{"compound": "amorphous SiO2 with 4.1 OH per nm²", "system": "reaction O-H* + HfCp(NMe2)3 → O-Hf(C5H5)(NMe2)2* + HNMe2 (HfCp(NMe2)3 = (cyclopentadienyl)tris(dimethylamido)hafnium) at a full inhibitor layer of butanoic acid (bound by nPrCOOH + OH* → C4H7O2* + H2O; 3.4 per nm²), less one molecule per cell,, 1.45 nm² cell, gas at 10 Pa", "method": "transition-state theory on optB88-vdW//r2SCAN+rVV10", "remark": "not checked against measurements; from a constrained structure, not a true saddle; one patch of a glass that a learned potential made; the separated products may be too high; the slab has a lower form; with estimated vibrations", "log10 of the site-normalised net rate (s⁻¹) at 150 °C, parallel reactions not considered": 4.1, "log10 of the site-normalised net rate (s⁻¹) at 250 °C, parallel reactions not considered": 4.1, "log10 of the site-normalised net rate (s⁻¹) at 350 °C, parallel reactions not considered": 4.0}
{"compound": "amorphous Si3N4, surface groups: 4.3 NH2/nm² + 4.3 NH/nm²", "system": "reaction C6H5S* + H2O → PhSH + OH* at a full inhibitor layer of benzenethiol (bound by PhSH + NH2* → C6H5S* + NH3; 3.4 per nm²), lateral cell area 1.16 nm², under 10 Pa of gas", "method": "transition-state theory on optB88-vdW//r2SCAN+rVV10", "remark": "r2SCAN+rVV10 missed its lab check on layers' densities and losses; its edge-sharing tetrahedra may be unusually reactive; one patch of a glass that a learned potential made; the loss may only thin the layer; the slab has a lower form", "log10 of the site-normalised net rate (s⁻¹) at 150 °C, parallel reactions not considered": -8.8, "log10 of the site-normalised net rate (s⁻¹) at 250 °C, parallel reactions not considered": -7.0, "log10 of the site-normalised net rate (s⁻¹) at 350 °C, parallel reactions not considered": -5.7, "log10 of the site-normalised net rate (s⁻¹) at 450 °C, parallel reactions not considered": -4.8}